Simulation summary

## TlC$_6$OF$_5$ (space group P$\bar{1}$)
r2SCAN+rVV10 results
Tl-site V$_{zz}$: 11.7 ×10²¹ V/m²
asymmetry parameter η of the Tl EFG tensor: 0.86
O-site V$_{zz}$: 14.2 ×10²¹ V/m²
asymmetry parameter η of the O EFG tensor: 0.53
absolute value of the nuclear quadrupole coupling constant of oxygen: 8.82 MHz
highest O NQR frequency: 2.52 MHz